Computed values

When Ta2Na2O5F2 in No. 109 is calculated with G0W0 with the Bethe-Salpeter equation (from r²SCAN), the lowest direct exciton energy (G0W0+BSE) is 5.09 eV and the computed exciton binding energy included in the optical gap is 1.05 eV.
When Na2O2 in No. 189 is calculated with G0W0 with the Bethe-Salpeter equation (from r²SCAN), the lowest direct exciton energy (G0W0+BSE) is 3.87 eV and the computed exciton binding energy included in the optical gap is 2.64 eV.
We ran G0W0 with the Bethe-Salpeter equation (from r²SCAN) on Li2ZnGeSe4 in Pc and found that its lowest direct exciton energy (G0W0+BSE) is 3.25 eV and its computed exciton binding energy included in the optical gap is 0.29 eV.
When rhombohedral CsGeCl3 is calculated with G0W0 with the Wannier-Mott model (from r²SCAN), the lowest direct exciton energy (G0W0+BSE) is 3.23 eV.
We ran G0W0 with the Bethe-Salpeter equation (from r²SCAN) on titanite (TiCaSiO5) in No. 15 and found that its lowest direct exciton energy (G0W0+BSE) is 4.35 eV and its computed exciton binding energy included in the optical gap is 1.11 eV.
We ran G0W0 with the Wannier-Mott model (from r²SCAN) on CaAl2Se4 in Cccm and found that its lowest direct exciton energy (G0W0+BSE) is 4.49 eV.
When ZnLuLiN2 in No. 156 is calculated with G0W0 with the Wannier-Mott model (from r²SCAN), the lowest direct exciton energy (G0W0+BSE) is 2.84 eV.
When AuCsS in No. 63 is calculated with G0W0 with the Bethe-Salpeter equation (from r²SCAN), the lowest direct exciton energy (G0W0+BSE) is 3.24 eV and the computed exciton binding energy included in the optical gap is 0.42 eV.
We ran G0W0 with the Bethe-Salpeter equation (from r²SCAN) on CsAuO2H2 in No. 1 and found that its lowest direct exciton energy (G0W0+BSE) is 4.40 eV and its computed exciton binding energy included in the optical gap is 2.02 eV.
We ran G0W0 with the Bethe-Salpeter equation (from r²SCAN) on ZnC2PH6Cl in No. 36 and found that its lowest direct exciton energy (G0W0+BSE) is 4.00 eV and its computed exciton binding energy included in the optical gap is 1.00 eV.
When CsAs4O6Cl in P6/mmm is calculated with G0W0 with the Bethe-Salpeter equation (from r²SCAN), the lowest direct exciton energy (G0W0+BSE) is 5.14 eV and the computed exciton binding energy included in the optical gap is 0.82 eV.
We ran G0W0 with the Wannier-Mott model (from r²SCAN) on Si7AsH7 in No. 1 and found that its lowest direct exciton energy (G0W0+BSE) is 3.13 eV.
We ran G0W0 with the Bethe-Salpeter equation (from r²SCAN) on Zn2SbBF4 in No. 19 and found that its lowest direct exciton energy (G0W0+BSE) is 3.91 eV and its computed exciton binding energy included in the optical gap is 0.38 eV.
When Mg2TlLiTe3 in No. 156 is calculated with G0W0 with the Wannier-Mott model (from r²SCAN), the lowest direct exciton energy (G0W0+BSE) is 3.25 eV.